Calculated properties

compound & system & method & remark & shortest bond from adsorbate N to surface Ni [Å] & shortest bond from adsorbate N to surface Al [Å] & shortest bond from adsorbate O to surface Al [Å] & largest change in N-O bond length on adsorption [Å] & largest change in N-N bond length on adsorption [Å] \\
\hline
N₂O/NiAl(110), clean surface & adsorbed without dissociation, 1.08/nm² & r2SCAN+rVV10 & at best metastable, as a reacted form is lower in r2SCAN+rVV10 & 1.92 & 1.89 & 1.82 & 0.191 & 0.168 \\